DFT results

- free-standing HfO2 slab (parent phase: monoclinic P21/c, orientation: (-111), cation layers: 6), with 2 H2O taken up on each face, doped with 2 N for O and 1 O vacancy per 44 Å² cell, dopants in the second cation layer: r²SCAN on r²SCAN+rVV10 geometries (remark: not checked against measurements) solution energy with NH3 consumed and H2O released 3.277 eV per N
- a free-standing (101) film of 6 cation layers cut from tetragonal (P42/nmc) Hf0.5Zr0.5O2, indexed on a 3.6 × 3.6 × 5.2 Å cell, Hf and Zr in alternate planes, bare, doped with 1 N for O and 1 F for O per 45 Å² cell, dopants in the outermost cation layer: r²SCAN+rVV10 (remark: not checked against measurements; the doped film is only metastable) nitrogen dissolution energy (HF + NH3 in, H2O out) 1.084 eV per N, change in the vacuum level difference across the slab relative to the undoped slab (surface closer to the dopants minus surface farther away) -0.24 eV
- Pca2_1 ZrO2 (001) slab in vacuum (6 cation layers), polar axis c, 1×2 cell, with 2 × (OH⁻ added on the positive face and H⁺ added on the negative face), doped with 1 N for O and 1 F for O per 53 Å² cell, dopants in the outermost cation layer at the polarization's negative face: r²SCAN+rVV10 (remark: not checked against measurements) nitrogen dissolution energy (HF + NH3 in, H2O out) 0.154 eV per N